Calculated properties

With r²SCAN molecular dynamics, we obtain for a recoiling Si atom in Si [Fd-3m] (bonded to 4 Si, 144-atom cell at 0 K, kicked along [1 0.47 0.85], 16° from pointing at a bonded neighbour, on a line that passes 0.7 Å from the Si atom 2.3 Å ahead, one trajectory after a recoil of 14.3 eV) a PE at 37.02 fs, referenced to the perfect lattice of 7.31 eV, a PE at 54.63 fs, referenced to the perfect lattice of 10.52 eV and a PE at 86.34 fs, referenced to the perfect lattice of 12.18 eV.